{"compound": "YCu2GaGe", "space_group": "P4/nmm", "method": "r²SCAN", "colour CIELAB (L*)": 74, "colour CIELAB (a*)": 0.00, "colour CIELAB (b*)": 2, "colour CIELAB (C*)": 2}
{"compound": "TlAg2InSe4", "space_group": "I-4", "method": "r2SCAN+rVV10", "colour CIELAB (L*)": 56, "colour CIELAB (a*)": 4, "colour CIELAB (b*)": -4, "colour CIELAB (C*)": 6}
{"compound": "Co2AlSi", "space_group": "P4/mmm", "method": "r²SCAN", "colour CIELAB (L*)": 69, "colour CIELAB (a*)": -2, "colour CIELAB (b*)": -6, "colour CIELAB (C*)": 7}
{"compound": "Ag5Ga2", "space_group": "C2/c", "method": "r²SCAN", "colour CIELAB (L*)": 89, "colour CIELAB (a*)": -1, "colour CIELAB (b*)": 2, "colour CIELAB (C*)": 2}
{"compound": "Y3Cu9Zn2", "space_group": "Immm", "method": "r²SCAN", "colour CIELAB (L*)": 83, "colour CIELAB (a*)": 2, "colour CIELAB (b*)": 5, "colour CIELAB (C*)": 5}
{"compound": "Ca2Ge2Bi", "space_group": "Cmmm", "method": "r2SCAN+rVV10", "colour CIELAB (L*)": 69, "colour CIELAB (a*)": -2, "colour CIELAB (b*)": -9, "colour CIELAB (C*)": 9}
{"compound": "Sr2Pd6InGe", "space_group": "C2/m", "method": "r²SCAN", "colour CIELAB (L*)": 77, "colour CIELAB (a*)": 0.00, "colour CIELAB (b*)": -4, "colour CIELAB (C*)": 4}
{"compound": "Tb2Ni2Al", "space_group": "Immm", "method": "r²SCAN", "colour CIELAB (L*)": 79, "colour CIELAB (a*)": -1, "colour CIELAB (b*)": 2, "colour CIELAB (C*)": 2}
{"compound": "CaCu4Ga8", "space_group": "I4/mmm", "method": "r²SCAN", "colour CIELAB (L*)": 89, "colour CIELAB (a*)": 0.00, "colour CIELAB (b*)": 2, "colour CIELAB (C*)": 2}
{"compound": "La4Ni3Zn", "space_group": "Pmm2", "method": "r²SCAN", "colour CIELAB (L*)": 80, "colour CIELAB (a*)": 0.00, "colour CIELAB (b*)": 0.00, "colour CIELAB (C*)": 0.00}
{"compound": "LiPrSn2", "space_group": "Cmcm", "method": "r²SCAN", "colour CIELAB (L*)": 77, "colour CIELAB (a*)": 2, "colour CIELAB (b*)": 2, "colour CIELAB (C*)": 3}
{"compound": "TiPd6Sb", "space_group": "P4/mmm", "method": "r²SCAN", "colour CIELAB (L*)": 83, "colour CIELAB (a*)": 2, "colour CIELAB (b*)": -1, "colour CIELAB (C*)": 2}
{"compound": "NbW2Mo3", "space_group": "Imma", "method": "r²SCAN", "colour CIELAB (L*)": 81, "colour CIELAB (a*)": 1, "colour CIELAB (b*)": 0.00, "colour CIELAB (C*)": 1}
{"compound": "Ba2Pd6AlB", "space_group": "R-3m", "method": "r²SCAN", "colour CIELAB (L*)": 76, "colour CIELAB (a*)": 2, "colour CIELAB (b*)": 0.00, "colour CIELAB (C*)": 2}
{"compound": "ErNi4As2", "space_group": "P4_2/mnm", "method": "r²SCAN", "colour CIELAB (L*)": 75, "colour CIELAB (a*)": 3, "colour CIELAB (b*)": 5, "colour CIELAB (C*)": 6}
{"compound": "SrNi4Bi12", "space_group": "Im-3", "method": "r2SCAN+rVV10", "colour CIELAB (L*)": 83, "colour CIELAB (a*)": 2, "colour CIELAB (b*)": 1, "colour CIELAB (C*)": 3}
{"compound": "Ba4Pd3Cu", "space_group": "Pmm2", "method": "r²SCAN", "colour CIELAB (L*)": 71, "colour CIELAB (a*)": -1, "colour CIELAB (b*)": 2, "colour CIELAB (C*)": 2}
{"compound": "HfPdCuAl", "space_group": "F-43m", "method": "r²SCAN", "colour CIELAB (L*)": 73, "colour CIELAB (a*)": 8, "colour CIELAB (b*)": 12, "colour CIELAB (C*)": 15}
{"compound": "Ag2CuAl", "space_group": "P4mm", "method": "r²SCAN", "colour CIELAB (L*)": 85, "colour CIELAB (a*)": 2, "colour CIELAB (b*)": 1, "colour CIELAB (C*)": 2}
{"compound": "HfCo3B", "space_group": "Pm-3m", "method": "r²SCAN", "colour CIELAB (L*)": 77, "colour CIELAB (a*)": -2, "colour CIELAB (b*)": 1, "colour CIELAB (C*)": 2}
{"compound": "ThSbSe", "space_group": "P4/nmm", "method": "r2SCAN+rVV10", "colour CIELAB (L*)": 64, "colour CIELAB (a*)": 2, "colour CIELAB (b*)": -9, "colour CIELAB (C*)": 9}
{"compound": "Co2GaGe2", "space_group": "P-3m1", "method": "r²SCAN", "colour CIELAB (L*)": 74, "colour CIELAB (a*)": 1, "colour CIELAB (b*)": 5, "colour CIELAB (C*)": 5}
{"compound": "Hf6PtSn2", "space_group": "P-62m", "method": "r²SCAN", "colour CIELAB (L*)": 77, "colour CIELAB (a*)": 2, "colour CIELAB (b*)": 4, "colour CIELAB (C*)": 4}
{"compound": "Ac2RhSi3", "space_group": "Fmmm", "method": "r²SCAN", "colour CIELAB (L*)": 75, "colour CIELAB (a*)": -2, "colour CIELAB (b*)": 2, "colour CIELAB (C*)": 3}
{"compound": "CaIrPdGa2", "space_group": "P4/nmm", "method": "r²SCAN", "colour CIELAB (L*)": 82, "colour CIELAB (a*)": 1, "colour CIELAB (b*)": 6, "colour CIELAB (C*)": 6}
{"compound": "SrY2Se3", "space_group": "Immm", "method": "r2SCAN+rVV10", "colour CIELAB (L*)": 54, "colour CIELAB (a*)": 31, "colour CIELAB (b*)": 38, "colour CIELAB (C*)": 50}
{"compound": "NiAuAs4", "space_group": "P2_1/c", "method": "r²SCAN", "colour CIELAB (L*)": 81, "colour CIELAB (a*)": 0.00, "colour CIELAB (b*)": -2, "colour CIELAB (C*)": 2}
{"compound": "Ti2MnPt", "space_group": "Fm-3m", "method": "r²SCAN", "colour CIELAB (L*)": 78, "colour CIELAB (a*)": -3, "colour CIELAB (b*)": 11, "colour CIELAB (C*)": 11}
{"compound": "Hf2Rh2Al", "space_group": "Immm", "method": "r²SCAN", "colour CIELAB (L*)": 74, "colour CIELAB (a*)": 9, "colour CIELAB (b*)": 5, "colour CIELAB (C*)": 11}
{"compound": "Sr3Ge3Si", "space_group": "C2/m", "method": "r²SCAN", "colour CIELAB (L*)": 71, "colour CIELAB (a*)": 2, "colour CIELAB (b*)": -2, "colour CIELAB (C*)": 3}
{"compound": "Zr4NiPd", "space_group": "P4/mcc", "method": "r²SCAN", "colour CIELAB (L*)": 82, "colour CIELAB (a*)": 2, "colour CIELAB (b*)": 6, "colour CIELAB (C*)": 7}
{"compound": "CaZn4Si3", "space_group": "P4/mmm", "method": "r²SCAN", "colour CIELAB (L*)": 79, "colour CIELAB (a*)": 2, "colour CIELAB (b*)": -2, "colour CIELAB (C*)": 3}